Au3Zn (space group Pm-3m) was studied in PBEsol, where its density equals 16.76 g/cm³, its mean distance to the nearest neighbour equals 2.844 Å, its lattice constant a equals 4.021 Å and its mean distance from the Zn site to its 12 nearest neighbours equals 2.844 Å.
Ni2InSb (space group #31) (+2% uniaxial strain parallel to [100]) was studied in PBE, where its volume equals 17.0 Å³ per atom.